Calculated properties

[r2SCAN on HSE06 geometries] monoclinic HfO₂ [P2₁/c], complex of a substitutional N impurity at the O site and a substitutional F impurity at the O site, charge -1, spin 1/2, on the O site with 4 Hf at a mean 2.20 Å and the O site with 3 Hf at a mean 2.08 Å, about C1 symmetry: total spin population on the F atoms = 0.01 electrons, total spin population on the Hf atoms = 0.64 electrons, total spin population on the N atoms = 0.00 electrons, total spin population on the O atoms = 0.35 electrons
[r2SCAN on HSE06 geometries] zircon-type HfSiO₄, substitutional F impurity at the O site, charge 0, spin 1/2, about Cs symmetry (remark: this charge is never the stable one): total spin population on the F atoms = 0.00 electrons, total spin population on the Hf atoms = 0.05 electrons, total spin population on the O atoms = 0.41 electrons, total spin population on the Si atoms = 0.54 electrons
[PBEsol on HSE06 geometries] α-quartz SiO₂, complex of a substitutional P impurity at the Si site and a substitutional F impurity at the O site, charge -1, spin 1/2, about C1 symmetry (remark: this charge is never the stable one): total spin population on the F atoms = 0.04 electrons, total spin population on the O atoms = 0.30 electrons, total spin population on the P atoms = 0.39 electrons, total spin population on the Si atoms = 0.27 electrons
[PBEsol on HSE06 geometries] monoclinic ZrO₂, complex of H in an interstitial position and F in an interstitial position, charge +1, spin 1/2, about C1 symmetry: total spin population on the F atoms = 0.09 electrons, total spin population on the H atoms = 0.00 electrons, total spin population on the O atoms = 0.92 electrons, total spin population on the Zr atoms = -0.01 electrons
[PBEsol on HSE06 geometries] wurtzite GaN [P6₃mc], complex of F in an interstitial position and a substitutional O impurity at the N site, charge +1, spin 1/2, about C1 symmetry (remark: this charge is never the stable one): total spin population on the F atoms = 0.07 electrons, total spin population on the Ga atoms = 0.01 electrons, total spin population on the N atoms = 0.92 electrons, total spin population on the O atoms = 0.00 electrons
[HSE] bixbyite In₂O₃, complex of F in an interstitial position and F in an interstitial position, charge -1, spin 1/2, about C1 symmetry: total spin population on the F atoms = 0.06 electrons, total spin population on the In atoms = -0.02 electrons, total spin population on the O atoms = 0.96 electrons
[PBEsol on HSE06 geometries] wurtzite ZnO [P63mc], F on O's site next to a vacancy of Zn, charge +1, spin 1, about Cs symmetry: total spin population on the F atoms = 0.00 electrons, total spin population on the O atoms = 1.72 electrons, total spin population on the Zn atoms = 0.28 electrons
[r2SCAN on HSE06 geometries] cubic Y2O3 [Ia-3], F on O's site, charge 0, spin 1/2, about C1 symmetry (remark: this charge is never the stable one): total spin population on the F atoms = 0.01 electrons, total spin population on the O atoms = 0.37 electrons, total spin population on the Y atoms = 0.62 electrons
[PBEsol on HSE06 geometries] HfZrO₄ [Pc], complex of H in an interstitial position and a substitutional F impurity at the O site, polar orthorhombic phase, Hf and Zr in alternate (001) planes, charge -1, spin 1/2, on the O site with 1 Hf and 2 Zr at a mean 2.11 Å, about C1 symmetry (remark: this charge is never the stable one): total spin population on the F atoms = 0.04 electrons, total spin population on the H atoms = 0.06 electrons, total spin population on the Hf atoms = 0.05 electrons, total spin population on the O atoms = 0.24 electrons, total spin population on the Zr atoms = 0.61 electrons
[PBEsol on HSE06 geometries] InGaZnO₄ [P2/m], complex of H in an interstitial position and F in an interstitial position, Ga and Zn ordered in rows, charge +1, spin 1/2, about C1 symmetry (remark: a lower, rearranged state exists): total spin population on the F atoms = 0.02 electrons, total spin population on the Ga atoms = -0.01 electrons, total spin population on the H atoms = 0.00 electrons, total spin population on the In atoms = 0.00 electrons, total spin population on the O atoms = 0.95 electrons, total spin population on the Zn atoms = 0.05 electrons
[DD-PBE0 on HSE06 geometries] diamond cubic Si [Fd-3m], vacancy of Si next to interstitial F, charge -1, spin 1, about C3v symmetry: total spin population on the F atoms = 0.06 electrons, total spin population on the Si atoms = 1.94 electrons